Relaxed structures from a DFT study of Ti at the coincidence interface of Cu(111) with O-terminated α-Al2O3(0001)

They can include metastable forms and reference structures, such as a clean host or a free molecule. Learned potentials proposed many of the starting structures, and made any amorphous part.

A slab (Al32Cu90O60Ti, net moment 1.3 μB), relaxed in r2SCAN with the first 33 atoms held:
183
Lattice="8.8491 2.1896 0 -6.3208 6.5688 0 0 0 36.83" pbc="T T F"
Al 1.896 1.819 15.084
Al 6.302 2.927 15.069
Al -1.266 5.081 15.069
Al 3.181 6.208 15.069
Al -0.605 2.545 15.293
Al 3.775 3.622 15.293
Al -3.803 5.859 15.293
Al 0.632 6.928 15.314
O 2.903 0.744 16.211
O 0.462 1.484 16.211
O 2.323 3.228 16.211
O 4.885 2.6 16.274
O -0.275 4.017 16.274
O 6.787 4.305 16.273
O -2.702 4.812 16.273
O 4.131 5.099 16.273
O 3.607 7.599 16.274
O 7.2 1.836 16.356
O 1.787 5.976 16.356
O -0.77 6.404 16.356
Cu 5.689 5.469 17.374
Cu 0.541 5.309 17.663
Cu 2.08 7.659 17.663
Cu -0.724 7.817 17.663
Cu 7.022 3.241 17.867
Cu 3.093 5.428 17.867
Cu -1.898 5.547 17.867
Cu 0.682 1.07 17.967
Cu 3.152 1.141 17.967
Cu -0.692 3.242 17.968
Cu 1.855 3.245 17.967
Cu 4.423 3.349 17.968
Cu -4.363 5.435 17.968
O -3.736 4.315 6.509
O 4.148 5.716 7.13
O -0.13 6 7.248
O -0.787 3.373 7.271
O 0.674 1.381 7.35
O 3.117 3.187 7.37
O 1.283 5.566 7.412
O -4.471 6.932 7.357
O 0.823 8.276 7.446
O -1.952 2.454 7.481
O 4.545 2.609 7.471
O -2.952 5.08 7.491
Al 6.329 3.036 8.138
Al -1.274 4.922 8.248
Al 2.825 6.115 8.237
Al 2.046 1.939 8.293
Al 0.49 7.042 8.685
Al -0.565 2.432 8.816
Al -3.875 5.89 8.849
Al 3.879 3.592 8.959
O 0.988 2.909 9.517
O -2.224 6.16 9.513
O 2.163 7.232 9.507
O 7.696 3.217 9.65
O 5.417 4.006 9.584
O 2.778 4.837 9.556
O 4.5 6.568 9.645
O 5.853 1.597 9.668
O 3.261 2.117 9.692
O -1.608 3.738 9.664
O 0.093 5.466 9.653
O 1.495 0.49 9.773
Al -3.138 3.328 10.532
Al 1.253 4.403 10.528
Al -1.889 7.625 10.579
Al 2.51 8.734 10.557
Al 6.321 2.91 10.944
Al -1.233 5.104 10.944
Al 3.187 6.213 10.945
Al 1.891 1.798 11.014
O -2.186 2.271 11.833
O 4.815 2.453 11.842
O 2.251 3.376 11.804
O -0.086 4.032 11.836
O -2.764 4.653 11.818
O 4.327 5.121 11.806
O 1.669 5.742 11.808
O 1.155 8.399 11.836
O 0.366 1.36 11.85
O -0.918 6.633 11.856
O -3.247 7.305 11.861
O 3.487 7.732 11.85
Al -0.64 2.555 12.737
Al 3.795 3.646 12.732
Al -3.796 5.828 12.739
Al 0.637 6.923 12.738
Al 8.843 2.192 13.208
Al 1.269 4.367 13.194
Al 5.692 5.463 13.183
Al -1.899 7.655 13.216
O 3.371 2.294 14.022
O 0.75 2.865 14.023
O -1.605 3.583 14.046
O -4.197 4.47 14.042
O 2.825 4.699 14.037
O -4.758 6.869 14.024
O -1.065 1.185 14.052
O 5.17 3.974 14.05
O 0.236 5.565 14.069
O -2.396 6.143 14.057
O 2.011 7.26 14.078
O -0.344 7.956 14.079
Cu 0.632 6.927 19.707
Cu -1.93 2.524 19.895
Cu 5.696 2.531 19.899
Cu 8.219 2.516 19.904
Cu -3.12 4.723 19.895
Cu -0.619 4.752 19.9
Cu 1.866 4.751 19.904
Cu 4.42 4.78 19.896
Cu -1.868 6.947 19.905
Cu 3.141 6.931 19.901
Cu 0.618 2.538 19.977
Cu 3.159 2.566 19.977
Cu -4.408 6.922 19.978
Cu 6.944 1.797 21.941
Cu -0.615 6.197 21.943
Cu 1.882 6.208 21.94
Cu -0.648 1.8 21.989
Cu 1.895 1.816 22.02
Cu 4.426 1.815 21.991
Cu -1.887 3.993 21.962
Cu 0.63 4.007 21.991
Cu 3.151 4.027 21.987
Cu 5.673 4.003 21.959
Cu -5.694 6.195 21.986
Cu -3.138 6.191 21.987
Cu 4.432 6.21 21.958
Cu -0.637 3.263 24.047
Cu 4.415 3.27 24.041
Cu 6.937 3.259 24.03
Cu -4.427 5.463 24.034
Cu -1.89 5.452 24.031
Cu 0.63 5.46 24.032
Cu 3.157 5.471 24.023
Cu 5.685 5.457 24.028
Cu -0.636 7.642 24.034
Cu 1.884 7.645 24.026
Cu 0.623 1.077 24.053
Cu 3.16 1.075 24.054
Cu 1.893 3.273 24.054
Cu -1.908 2.534 26.099
Cu 0.625 2.539 26.112
Cu 3.154 2.538 26.113
Cu 5.678 2.536 26.103
Cu 8.205 2.535 26.096
Cu -3.169 4.729 26.091
Cu -0.638 4.727 26.104
Cu 1.892 4.733 26.098
Cu 4.416 4.731 26.096
Cu -4.434 6.918 26.108
Cu -1.903 6.914 26.107
Cu 0.623 6.914 26.1
Cu 3.15 6.921 26.09
Cu 4.41 6.186 28.15
Cu -0.648 1.81 28.174
Cu 1.881 1.802 28.17
Cu 4.413 1.8 28.172
Cu 6.941 1.795 28.155
Cu -1.901 3.987 28.171
Cu 0.615 3.986 28.177
Cu 3.155 3.996 28.156
Cu 5.677 3.995 28.162
Cu -5.703 6.178 28.155
Cu -3.177 6.182 28.156
Cu -0.641 6.176 28.167
Cu 1.889 6.183 28.154
Cu 0.653 1.042 30.213
Cu 3.138 1.088 30.217
Cu 6.928 3.216 30.209
Cu 1.926 3.273 30.215
Cu 4.432 3.258 30.216
Cu -4.43 5.429 30.204
Cu 5.633 5.432 30.21
Cu -1.942 5.479 30.211
Cu 0.627 5.493 30.214
Cu 3.126 5.451 30.205
Cu -0.657 7.621 30.216
Cu 1.896 7.656 30.205
Ti -0.647 3.26 30.393

A slab (Al32Cu90O60), relaxed in r2SCAN with the first 33 atoms held:
182
Lattice="8.8491 2.1896 0 -6.3208 6.5688 0 0 0 36.83" pbc="T T F"
Al 1.896 1.819 15.084
Al 6.302 2.927 15.069
Al -1.266 5.081 15.069
Al 3.181 6.208 15.069
Al -0.605 2.545 15.293
Al 3.775 3.622 15.293
Al -3.803 5.859 15.293
Al 0.632 6.928 15.314
O 2.903 0.744 16.211
O 0.462 1.484 16.211
O 2.323 3.228 16.211
O 4.885 2.6 16.274
O -0.275 4.017 16.274
O 6.787 4.305 16.273
O -2.702 4.812 16.273
O 4.131 5.099 16.273
O 3.607 7.599 16.274
O 7.2 1.836 16.356
O 1.787 5.976 16.356
O -0.77 6.404 16.356
Cu 5.689 5.469 17.374
Cu 0.541 5.309 17.663
Cu 2.08 7.659 17.663
Cu -0.724 7.817 17.663
Cu 7.022 3.241 17.867
Cu 3.093 5.428 17.867
Cu -1.898 5.547 17.867
Cu 0.682 1.07 17.967
Cu 3.152 1.141 17.967
Cu -0.692 3.242 17.968
Cu 1.855 3.245 17.967
Cu 4.423 3.349 17.968
Cu -4.363 5.435 17.968
O -3.72 4.335 6.499
O 4.138 5.763 7.093
O -0.114 5.981 7.246
O 0.677 1.385 7.35
O -0.789 3.37 7.273
O 3.116 3.21 7.376
O 1.298 5.554 7.425
O -4.464 6.942 7.358
O 0.823 8.276 7.448
O -1.96 2.462 7.488
O 4.543 2.615 7.468
O -2.945 5.091 7.49
Al 6.334 3.033 8.121
Al 2.838 6.123 8.247
Al 2.047 1.954 8.284
Al -1.263 4.923 8.253
Al 0.493 7.051 8.674
Al -0.567 2.43 8.82
Al -3.873 5.899 8.85
Al 3.883 3.586 8.968
O 0.989 2.91 9.517
O -2.223 6.159 9.516
O 2.163 7.229 9.518
O 5.42 4.007 9.583
O 2.783 4.836 9.561
O 4.498 6.566 9.633
O 5.854 1.594 9.675
O 3.26 2.112 9.69
O 7.698 3.221 9.66
O -1.607 3.739 9.666
O 0.093 5.468 9.654
O 1.492 0.488 9.777
Al -3.139 3.328 10.53
Al 1.253 4.405 10.527
Al -1.888 7.624 10.581
Al 2.508 8.733 10.559
Al 6.323 2.909 10.941
Al -1.233 5.105 10.945
Al 3.184 6.214 10.945
Al 1.89 1.797 11.012
O -2.187 2.272 11.835
O 4.815 2.453 11.843
O 2.251 3.375 11.804
O -0.086 4.032 11.837
O -2.766 4.653 11.817
O 4.327 5.122 11.806
O 1.668 5.741 11.812
O 1.155 8.4 11.842
O 0.368 1.36 11.855
O -0.919 6.632 11.86
O -3.247 7.306 11.862
O 3.488 7.73 11.853
Al -0.641 2.555 12.737
Al 3.795 3.647 12.731
Al -3.796 5.828 12.739
Al 0.637 6.923 12.738
Al 8.843 2.192 13.208
Al 1.269 4.367 13.193
Al 5.692 5.463 13.181
Al -1.899 7.656 13.216
O 3.371 2.294 14.024
O 0.75 2.866 14.025
O -1.606 3.583 14.047
O -4.197 4.47 14.044
O 2.824 4.699 14.038
O -4.758 6.869 14.027
O -1.065 1.185 14.055
O 5.17 3.974 14.052
O 0.236 5.565 14.072
O -2.396 6.144 14.059
O 2.011 7.261 14.08
O -0.345 7.955 14.082
Cu 0.632 6.928 19.705
Cu -1.931 2.524 19.894
Cu 5.696 2.53 19.899
Cu 8.22 2.516 19.905
Cu -3.122 4.723 19.896
Cu -0.62 4.753 19.899
Cu 1.865 4.753 19.905
Cu 4.419 4.78 19.894
Cu -1.868 6.947 19.904
Cu 3.141 6.931 19.899
Cu 0.619 2.538 19.977
Cu 3.159 2.566 19.977
Cu -4.408 6.922 19.977
Cu 6.945 1.797 21.94
Cu -0.614 6.197 21.941
Cu 1.882 6.21 21.942
Cu -0.648 1.799 21.986
Cu 1.895 1.816 22.018
Cu 4.425 1.814 21.988
Cu -1.889 3.991 21.96
Cu 0.628 4.007 21.99
Cu 3.15 4.027 21.986
Cu 5.672 4.002 21.958
Cu -5.691 6.193 21.989
Cu -3.139 6.188 21.986
Cu 4.429 6.207 21.961
Cu 3.159 1.075 24.049
Cu -0.638 3.264 24.046
Cu 4.413 3.272 24.035
Cu 6.938 3.264 24.027
Cu -4.425 5.46 24.04
Cu -1.889 5.451 24.028
Cu 0.628 5.463 24.032
Cu 3.151 5.471 24.029
Cu 5.684 5.456 24.029
Cu -0.636 7.644 24.027
Cu 1.886 7.651 24.031
Cu 0.623 1.079 24.053
Cu 1.888 3.273 24.052
Cu -1.905 2.537 26.106
Cu 0.62 2.54 26.118
Cu 3.148 2.537 26.1
Cu 5.676 2.54 26.092
Cu 8.204 2.545 26.1
Cu -3.161 4.723 26.093
Cu -0.638 4.724 26.109
Cu 1.882 4.728 26.099
Cu 4.411 4.728 26.092
Cu -4.432 6.917 26.105
Cu -1.9 6.913 26.095
Cu 0.622 6.919 26.096
Cu 3.15 6.921 26.096
Cu 4.411 1.799 28.144
Cu 6.94 1.803 28.143
Cu 3.144 3.993 28.144
Cu -5.708 6.181 28.149
Cu -3.173 6.174 28.145
Cu 1.885 6.178 28.147
Cu 4.414 6.184 28.143
Cu -0.647 1.824 28.195
Cu 1.875 1.803 28.16
Cu -1.89 3.979 28.189
Cu 0.599 3.98 28.194
Cu 5.68 3.995 28.152
Cu -0.644 6.171 28.156
Cu 0.63 1.048 30.171
Cu 3.143 1.074 30.197
Cu 6.923 3.237 30.166
Cu 1.907 3.258 30.168
Cu 4.416 3.258 30.194
Cu -4.434 5.441 30.195
Cu 3.138 5.448 30.193
Cu 5.651 5.447 30.165
Cu -1.921 5.47 30.166
Cu 0.63 5.471 30.169
Cu -0.651 7.632 30.196
Cu 1.885 7.646 30.195

A slab (Al32Cu90O60), relaxed in r2SCAN with the first 33 atoms held:
182
Lattice="8.8491 2.1896 0 -6.3208 6.5688 0 0 0 36.83" pbc="T T F"
Al 1.896 1.819 15.084
Al 6.302 2.927 15.069
Al -1.266 5.081 15.069
Al 3.181 6.208 15.069
Al -0.605 2.545 15.293
Al 3.775 3.622 15.293
Al -3.803 5.859 15.293
Al 0.632 6.928 15.314
O 2.903 0.744 16.211
O 0.462 1.484 16.211
O 2.323 3.228 16.211
O 4.885 2.6 16.274
O -0.275 4.017 16.274
O 6.787 4.305 16.273
O -2.702 4.812 16.273
O 4.131 5.099 16.273
O 3.607 7.599 16.274
O 7.2 1.836 16.356
O 1.787 5.976 16.356
O -0.77 6.404 16.356
Cu 5.689 5.469 17.374
Cu 0.541 5.309 17.663
Cu 2.08 7.659 17.663
Cu -0.724 7.817 17.663
Cu 7.022 3.241 17.867
Cu 3.093 5.428 17.867
Cu -1.898 5.547 17.867
Cu 0.682 1.07 17.967
Cu 3.152 1.141 17.967
Cu -0.692 3.242 17.968
Cu 1.855 3.245 17.967
Cu 4.423 3.349 17.968
Cu -4.363 5.435 17.968
O -3.715 4.089 6.779
O 3.814 6.71 6.909
O 2.064 0.586 7.326
O 0.772 1.463 7.286
O -0.755 3.388 7.279
O -0.079 5.952 7.265
O -1.873 2.412 7.445
O 3.244 3.475 7.423
O -2.891 5.114 7.418
O 4.588 2.705 7.476
O 1.323 5.508 7.497
O 0.843 8.256 7.465
Al 6.374 3.021 8.145
Al 2.112 2.155 8.173
Al -1.257 4.929 8.27
Al 2.869 6.134 8.303
Al 0.504 7.037 8.691
Al -0.534 2.424 8.812
Al -3.885 5.941 8.751
Al 3.925 3.594 9.086
O 1.013 2.927 9.499
O -2.228 6.161 9.492
O 4.499 6.538 9.536
O 5.469 4.025 9.601
O 2.795 4.835 9.622
O 2.144 7.205 9.576
O 5.853 1.606 9.67
O 3.255 2.104 9.656
O 7.715 3.219 9.655
O -1.597 3.734 9.657
O 0.09 5.471 9.682
O 1.473 0.441 9.764
Al -3.131 3.353 10.524
Al 1.25 4.404 10.551
Al -1.891 7.614 10.566
Al 2.512 8.72 10.563
Al -1.231 5.108 10.948
Al 1.881 1.776 10.966
Al 6.336 2.915 10.954
Al 3.175 6.213 10.957
O 0.37 1.356 11.846
O -2.182 2.28 11.841
O 4.81 2.461 11.826
O 2.248 3.358 11.795
O -0.09 4.029 11.841
O -2.771 4.663 11.8
O 4.332 5.127 11.799
O 1.667 5.733 11.838
O -3.248 7.308 11.846
O 1.156 8.4 11.85
O -0.921 6.638 11.858
O 3.492 7.72 11.859
Al -0.635 2.55 12.738
Al 3.789 3.646 12.728
Al -3.795 5.835 12.736
Al 0.634 6.923 12.745
Al 8.845 2.191 13.21
Al 1.268 4.366 13.2
Al 5.694 5.461 13.182
Al -1.902 7.658 13.209
O 3.371 2.294 14.021
O 0.75 2.865 14.026
O -1.605 3.585 14.046
O 5.169 3.972 14.047
O -4.195 4.47 14.041
O 2.826 4.697 14.036
O -4.757 6.87 14.024
O -1.063 1.184 14.054
O 0.234 5.565 14.075
O -2.397 6.144 14.052
O 2.01 7.261 14.084
O -0.348 7.956 14.078
Cu 0.632 6.927 19.707
Cu -1.93 2.524 19.894
Cu 5.696 2.531 19.9
Cu 8.22 2.515 19.905
Cu -3.122 4.722 19.894
Cu -0.621 4.753 19.9
Cu 1.866 4.752 19.905
Cu 4.419 4.78 19.895
Cu -1.868 6.948 19.904
Cu 3.142 6.93 19.901
Cu 0.618 2.538 19.976
Cu 3.159 2.566 19.976
Cu -4.408 6.922 19.976
Cu 6.945 1.796 21.941
Cu -0.615 6.197 21.943
Cu 1.882 6.208 21.943
Cu -0.649 1.798 21.985
Cu 1.894 1.815 22.018
Cu 4.426 1.815 21.989
Cu -1.891 3.992 21.96
Cu 0.628 4.007 21.989
Cu 3.151 4.026 21.985
Cu 5.673 4.004 21.96
Cu -5.692 6.191 21.988
Cu -3.139 6.189 21.986
Cu 4.43 6.206 21.961
Cu 0.622 1.076 24.049
Cu 3.159 1.077 24.047
Cu -0.642 3.264 24.039
Cu 1.89 3.274 24.049
Cu 4.416 3.275 24.038
Cu 6.938 3.262 24.029
Cu -4.425 5.458 24.038
Cu -1.893 5.453 24.029
Cu 0.629 5.462 24.032
Cu 3.154 5.469 24.03
Cu 5.682 5.459 24.036
Cu -0.636 7.644 24.031
Cu 1.887 7.648 24.032
Cu -1.91 2.537 26.105
Cu 0.619 2.537 26.101
Cu 3.151 2.542 26.101
Cu 5.677 2.544 26.097
Cu 8.206 2.538 26.099
Cu -3.167 4.725 26.106
Cu -0.646 4.724 26.096
Cu 1.886 4.729 26.099
Cu 4.416 4.732 26.105
Cu -4.432 6.916 26.1
Cu -1.905 6.916 26.099
Cu 0.622 6.917 26.096
Cu 3.156 6.915 26.097
Cu 1.882 1.8 28.148
Cu 4.413 1.802 28.145
Cu 6.934 1.801 28.147
Cu 0.615 3.992 28.145
Cu -5.704 6.176 28.145
Cu -0.644 6.176 28.148
Cu 1.885 6.184 28.147
Cu -0.655 1.804 28.157
Cu -1.93 3.979 28.189
Cu 3.154 3.996 28.156
Cu 5.674 4.014 28.19
Cu -3.173 6.171 28.156
Cu 4.431 6.169 28.19
Cu 0.613 1.075 30.196
Cu 3.142 1.063 30.197
Cu 4.396 3.237 30.166
Cu 6.95 3.238 30.168
Cu -0.623 3.257 30.167
Cu 1.887 3.259 30.196
Cu 0.609 5.448 30.196
Cu 3.122 5.448 30.166
Cu -4.451 5.472 30.167
Cu -1.899 5.47 30.168
Cu -0.644 7.645 30.196
Cu 1.885 7.631 30.195

A slab (Al32Cu90O60), relaxed in r2SCAN with the first 33 atoms held:
182
Lattice="8.8491 2.1896 0 -6.3208 6.5688 0 0 0 36.83" pbc="T T F"
Al 1.896 1.819 15.084
Al 6.302 2.927 15.069
Al -1.266 5.081 15.069
Al 3.181 6.208 15.069
Al -0.605 2.545 15.293
Al 3.775 3.622 15.293
Al -3.803 5.859 15.293
Al 0.632 6.928 15.314
O 2.903 0.744 16.211
O 0.462 1.484 16.211
O 2.323 3.228 16.211
O 4.885 2.6 16.274
O -0.275 4.017 16.274
O 6.787 4.305 16.273
O -2.702 4.812 16.273
O 4.131 5.099 16.273
O 3.607 7.599 16.274
O 7.2 1.836 16.356
O 1.787 5.976 16.356
O -0.77 6.404 16.356
Cu 5.689 5.469 17.374
Cu 0.541 5.309 17.663
Cu 2.08 7.659 17.663
Cu -0.724 7.817 17.663
Cu 7.022 3.241 17.867
Cu 3.093 5.428 17.867
Cu -1.898 5.547 17.867
Cu 0.682 1.07 17.967
Cu 3.152 1.141 17.967
Cu -0.692 3.242 17.968
Cu 1.855 3.245 17.967
Cu 4.423 3.349 17.968
Cu -4.363 5.435 17.968
O -3.718 4.335 6.498
O 4.138 5.764 7.091
O -0.111 5.979 7.245
O 0.677 1.385 7.349
O -0.789 3.369 7.272
O 3.117 3.211 7.376
O 1.299 5.551 7.427
O -4.463 6.942 7.357
O 0.825 8.275 7.449
O -1.96 2.461 7.488
O 4.543 2.614 7.468
O -2.943 5.09 7.489
Al 6.335 3.03 8.122
Al 2.84 6.123 8.248
Al 2.048 1.954 8.283
Al -1.262 4.922 8.252
Al 0.494 7.05 8.675
Al -0.567 2.43 8.819
Al -3.872 5.899 8.85
Al 3.883 3.585 8.969
O 0.989 2.91 9.516
O -2.222 6.159 9.515
O 2.163 7.228 9.519
O 5.42 4.006 9.583
O 2.784 4.835 9.562
O 4.498 6.565 9.631
O 5.854 1.594 9.674
O 3.26 2.112 9.69
O 7.698 3.22 9.66
O -1.606 3.739 9.665
O 0.093 5.467 9.655
O 1.492 0.487 9.776
Al -3.138 3.328 10.53
Al 1.254 4.404 10.527
Al -1.887 7.624 10.58
Al 2.509 8.733 10.559
Al 6.323 2.909 10.941
Al -1.232 5.105 10.945
Al 3.184 6.213 10.945
Al 1.89 1.796 11.012
O -2.187 2.271 11.835
O 4.815 2.453 11.843
O 2.251 3.375 11.804
O -0.086 4.031 11.837
O -2.766 4.653 11.816
O 4.327 5.122 11.806
O 1.668 5.741 11.812
O 1.156 8.4 11.842
O 0.368 1.359 11.855
O -0.919 6.632 11.86
O -3.247 7.306 11.862
O 3.488 7.73 11.853
Al -0.641 2.555 12.737
Al 3.795 3.647 12.731
Al -3.796 5.828 12.739
Al 0.637 6.923 12.738
Al 8.843 2.192 13.208
Al 1.269 4.367 13.193
Al 5.692 5.463 13.181
Al -1.899 7.656 13.216
O 3.371 2.294 14.024
O 0.75 2.866 14.025
O -1.606 3.583 14.047
O -4.197 4.47 14.043
O 2.824 4.699 14.038
O -4.758 6.868 14.027
O -1.065 1.185 14.055
O 5.17 3.974 14.052
O 0.236 5.565 14.072
O -2.396 6.144 14.059
O 2.011 7.26 14.08
O -0.345 7.955 14.082
Cu 0.639 6.93 19.707
Cu -1.925 2.524 19.895
Cu 5.701 2.532 19.901
Cu 8.225 2.517 19.907
Cu -3.117 4.724 19.893
Cu -0.615 4.755 19.897
Cu 1.872 4.755 19.905
Cu 4.425 4.782 19.894
Cu -1.863 6.949 19.902
Cu 3.148 6.934 19.901
Cu 0.622 2.539 19.978
Cu 3.163 2.568 19.978
Cu -4.404 6.924 19.978
Cu 6.956 1.796 21.944
Cu -0.602 6.2 21.935
Cu 1.897 6.214 21.943
Cu -0.641 1.798 21.99
Cu 1.901 1.82 22.021
Cu 4.434 1.815 21.988
Cu -1.878 3.994 21.954
Cu 0.64 4.011 21.987
Cu 3.163 4.03 21.987
Cu 5.683 4.002 21.959
Cu -5.68 6.197 21.994
Cu -3.129 6.194 21.983
Cu 4.442 6.211 21.959
Cu 3.163 1.088 24.049
Cu -3.146 3.269 24.021
Cu -0.624 3.272 24.035
Cu 4.427 3.274 24.038
Cu 6.95 3.257 24.035
Cu -4.407 5.471 24.042
Cu -1.875 5.461 24.016
Cu 0.652 5.476 24.023
Cu 3.178 5.483 24.029
Cu -0.625 7.645 24.029
Cu 1.908 7.658 24.042
Cu 0.632 1.09 24.065
Cu 1.903 3.289 24.053
Cu -1.876 2.514 26.088
Cu 5.676 2.523 26.106
Cu 8.223 2.541 26.128
Cu 0.644 2.565 26.118
Cu 3.154 2.554 26.108
Cu -3.135 4.708 26.077
Cu -0.606 4.745 26.071
Cu 4.447 4.72 26.091
Cu 1.929 4.763 26.094
Cu -4.429 6.924 26.118
Cu -1.917 6.919 26.082
Cu 0.642 6.936 26.096
Cu 3.191 6.926 26.115
Cu -1.792 3.954 28.098
Cu 0.706 4.106 28.146
Cu -3.206 6.074 28.137
Cu -0.696 6.243 28.101
Cu -0.54 1.829 28.187
Cu 1.9 1.8 28.176
Cu 4.336 1.784 28.175
Cu 6.916 1.855 28.18
Cu 3.184 4.023 28.179
Cu 5.73 3.965 28.163
Cu 4.475 6.112 28.165
Cu -5.702 6.162 28.195
Cu 1.879 6.266 28.165
Cu 0.859 0.937 30.227
Cu 2.898 2.677 30.222
Cu 7.118 3.782 30.241
Cu 4.637 4.61 30.22
Cu -4.729 5.07 30.227
Cu 2.132 5.087 30.224
Cu 1.637 7.727 30.23
Cu 5.481 1.931 30.253
Cu 0.083 3.335 30.268
Cu -2.366 4.271 30.335
Cu -2.725 6.837 30.292
Cu -0.258 5.876 30.36

A slab (Al32Cu90O60Ti, net moment 0.5 μB), relaxed in r2SCAN with the first 33 atoms held:
183
Lattice="8.8491 2.1896 0 -6.3208 6.5688 0 0 0 36.83" pbc="T T F"
Al 1.896 1.819 15.084
Al 6.302 2.927 15.069
Al -1.266 5.081 15.069
Al 3.181 6.208 15.069
Al -0.605 2.545 15.293
Al 3.775 3.622 15.293
Al -3.803 5.859 15.293
Al 0.632 6.928 15.314
O 2.903 0.744 16.211
O 0.462 1.484 16.211
O 2.323 3.228 16.211
O 4.885 2.6 16.274
O -0.275 4.017 16.274
O 6.787 4.305 16.273
O -2.702 4.812 16.273
O 4.131 5.099 16.273
O 3.607 7.599 16.274
O 7.2 1.836 16.356
O 1.787 5.976 16.356
O -0.77 6.404 16.356
Cu 5.689 5.469 17.374
Cu 0.541 5.309 17.663
Cu 2.08 7.659 17.663
Cu -0.724 7.817 17.663
Cu 7.022 3.241 17.867
Cu 3.093 5.428 17.867
Cu -1.898 5.547 17.867
Cu 0.682 1.07 17.967
Cu 3.152 1.141 17.967
Cu -0.692 3.242 17.968
Cu 1.855 3.245 17.967
Cu 4.423 3.349 17.968
Cu -4.363 5.435 17.968
O -3.733 4.318 6.506
O 4.146 5.723 7.123
O -0.129 6 7.248
O 0.675 1.381 7.35
O -0.787 3.372 7.271
O 3.118 3.19 7.37
O 1.285 5.568 7.414
O -4.469 6.933 7.357
O 0.824 8.277 7.447
O -1.953 2.455 7.481
O 4.545 2.61 7.472
O -2.951 5.082 7.491
Al 6.329 3.036 8.138
Al -1.272 4.922 8.248
Al 2.829 6.118 8.239
Al 2.046 1.94 8.291
Al 0.491 7.043 8.685
Al -0.566 2.432 8.816
Al -3.874 5.891 8.849
Al 3.879 3.591 8.961
O 0.989 2.91 9.516
O -2.223 6.16 9.513
O 2.163 7.232 9.509
O 5.417 4.006 9.585
O 2.778 4.837 9.556
O 4.499 6.568 9.643
O 5.853 1.597 9.668
O 3.261 2.116 9.692
O 7.696 3.217 9.65
O -1.608 3.738 9.664
O 0.093 5.466 9.653
O 1.494 0.49 9.773
Al -3.139 3.328 10.532
Al 1.253 4.403 10.528
Al -1.889 7.625 10.579
Al 2.51 8.734 10.557
Al 6.322 2.91 10.944
Al -1.233 5.104 10.944
Al 3.186 6.213 10.945
Al 1.891 1.797 11.014
O -2.186 2.272 11.833
O 4.815 2.453 11.842
O 2.251 3.376 11.803
O -0.086 4.032 11.836
O -2.764 4.653 11.818
O 4.327 5.121 11.806
O 1.669 5.742 11.809
O 1.155 8.399 11.837
O 0.366 1.36 11.85
O -0.918 6.633 11.856
O -3.247 7.305 11.861
O 3.487 7.732 11.85
Al -0.64 2.555 12.737
Al 3.795 3.646 12.732
Al -3.796 5.828 12.739
Al 0.637 6.923 12.738
Al 8.843 2.192 13.209
Al 1.269 4.367 13.194
Al 5.692 5.463 13.182
Al -1.899 7.655 13.216
O 3.371 2.294 14.022
O 0.75 2.865 14.023
O -1.606 3.583 14.046
O -4.197 4.47 14.042
O 2.825 4.699 14.036
O -4.758 6.869 14.024
O -1.065 1.185 14.052
O 5.17 3.974 14.05
O 0.236 5.566 14.07
O -2.396 6.143 14.057
O 2.011 7.26 14.078
O -0.345 7.956 14.079
Cu 0.632 6.925 19.707
Cu -1.929 2.522 19.896
Cu 5.696 2.53 19.899
Cu 8.22 2.513 19.903
Cu -3.123 4.721 19.894
Cu -0.621 4.751 19.901
Cu 1.866 4.752 19.904
Cu 4.419 4.779 19.895
Cu -1.869 6.945 19.905
Cu 3.142 6.929 19.901
Cu 0.618 2.537 19.977
Cu 3.158 2.565 19.977
Cu -4.409 6.921 19.976
Cu 6.945 1.794 21.94
Cu -0.614 6.196 21.942
Cu 1.884 6.209 21.944
Cu -0.648 1.795 21.986
Cu 1.895 1.814 22.019
Cu 4.425 1.813 21.987
Cu -1.891 3.991 21.96
Cu 0.631 4.008 21.989
Cu 3.154 4.027 21.987
Cu 5.673 4.002 21.959
Cu -5.692 6.19 21.99
Cu -3.141 6.188 21.986
Cu 4.429 6.207 21.962
Cu -0.637 3.26 24.034
Cu 4.416 3.265 24.038
Cu 6.937 3.256 24.025
Cu -4.425 5.457 24.043
Cu -1.89 5.45 24.025
Cu 0.631 5.46 24.032
Cu 3.153 5.467 24.034
Cu 5.682 5.454 24.028
Cu -0.637 7.639 24.029
Cu 1.885 7.647 24.035
Cu 0.625 1.073 24.052
Cu 3.161 1.073 24.051
Cu 1.894 3.269 24.05
Cu -1.908 2.532 26.089
Cu 0.623 2.532 26.102
Cu 3.156 2.535 26.11
Cu 5.679 2.528 26.1
Cu 8.205 2.537 26.101
Cu -3.163 4.721 26.095
Cu -0.635 4.723 26.094
Cu 1.886 4.725 26.103
Cu 4.416 4.723 26.096
Cu -4.43 6.914 26.108
Cu -1.904 6.91 26.104
Cu 0.622 6.913 26.1
Cu 3.152 6.916 26.098
Cu -0.642 1.802 28.159
Cu 1.885 1.804 28.163
Cu 4.414 1.796 28.173
Cu 6.946 1.796 28.167
Cu -1.904 3.982 28.155
Cu 0.617 3.987 28.161
Cu 3.148 3.994 28.169
Cu 5.683 3.985 28.154
Cu -5.699 6.17 28.178
Cu -3.175 6.171 28.168
Cu -0.649 6.172 28.159
Cu 1.89 6.183 28.177
Cu 4.407 6.18 28.173
Cu 0.608 2.513 30.218
Cu 3.162 2.547 30.226
Cu 5.688 2.511 30.223
Cu -1.915 2.551 30.214
Cu 8.17 2.558 30.22
Cu -3.127 4.736 30.22
Cu -0.62 4.717 30.218
Cu 1.879 4.673 30.222
Cu 4.45 4.688 30.218
Cu -1.928 6.91 30.227
Cu 0.578 6.895 30.222
Cu -4.425 6.953 30.221
Ti 3.151 6.907 30.386
